Zn$_2$ZrF$_8$ (C2/m) was studied in r2SCAN, where its G equals 25.6 GPa, its modulus of elasticity equals 68.7 GPa, its Poisson's coefficient ν equals 0.34, its density ρ equals 4.45 g/cm^3, its K equals 66.0 GPa and its A^U equals 2.5.

La$_2$IrPdP$_2$O$_2$ (P$\bar{4}$m2) was studied in r2SCAN, where its G equals 38.2 GPa, its modulus of elasticity equals 102 GPa, its Poisson's coefficient ν equals 0.33, its density ρ equals 7.82 g/cm^3, its K equals 99.4 GPa and its A^U equals 0.61.

TaPt$_6$In (P4/mmm) was studied in r2SCAN, where its G equals 92.9 GPa, its modulus of elasticity equals 247 GPa, its Poisson's coefficient ν equals 0.33, its density ρ equals 19.1 g/cm^3, its K equals 242 GPa and its A^U equals 0.18.

Within r2SCAN, Ba$_2$Gd$_2$Si$_4$O$_{13}$ (C2/c) is found to have a G of 50.0 GPa, a modulus of elasticity of 126 GPa, a Poisson's coefficient ν of 0.26, a density ρ of 5.25 g/cm^3, a K of 87.8 GPa and an A^U of 0.37.

Within r2SCAN, BaAgGe (Imm2) is found to have a G of 23.2 GPa, a modulus of elasticity of 59.3 GPa, a Poisson's coefficient ν of 0.28, a density ρ of 6.64 g/cm^3, a K of 43.7 GPa and an A^U of 0.54.

Mn$_5$P$_4$ (I4/m) was studied in r2SCAN, where its G equals 46.0 GPa, its modulus of elasticity equals 102 GPa, its Poisson's coefficient ν equals 0.11, its density ρ equals 4.84 g/cm^3, its K equals 43.6 GPa and its A^U equals 0.73.

Within r2SCAN, CaSe2O5 (Pbca) is found to have a G of 25.1 GPa, a modulus of elasticity of 60.2 GPa, a Poisson's coefficient ν of 0.20, a density ρ of 3.82 g/cm^3, a K of 32.4 GPa and an A^U of 0.56.

Within r2SCAN, FeAl$_2$ (Fd$\bar{3}$m) is found to have a G of 66.5 GPa, a modulus of elasticity of 167 GPa, a Poisson's coefficient ν of 0.26, a density ρ of 4.46 g/cm^3, a K of 115 GPa and an A^U of 0.30.

Within r2SCAN, NaBa4CuO4(CO3)2 (I-42m) is found to have a G of 35.0 GPa, a modulus of elasticity of 91.1 GPa, a Poisson's coefficient ν of 0.30, a density ρ of 5.20 g/cm^3, a K of 76.5 GPa and an A^U of 1.1.

Fe$_4$Al$_3$B$_2$ (P4/mmm) was studied in r2SCAN, where its G equals 141 GPa, its modulus of elasticity equals 338 GPa, its Poisson's coefficient ν equals 0.20, its density ρ equals 5.98 g/cm^3, its K equals 188 GPa and its A^U equals 0.01.

Within r²SCAN+rVV10, C$_4$H$_{10}$CdCl$_4$F$_6$N$_2$ (C2/c) is found to have a G of 7.4 GPa, a modulus of elasticity of 19.3 GPa, a Poisson's coefficient ν of 0.31, a density ρ of 2.34 g/cm^3, a K of 16.0 GPa and an A^U of 0.68.

Within r2SCAN, SrRuAgP (P4/nmm) is found to have a G of 27.7 GPa, a modulus of elasticity of 72.9 GPa, a Poisson's coefficient ν of 0.32, a density ρ of 6.24 g/cm^3, a K of 60.6 GPa and an A^U of 4.6.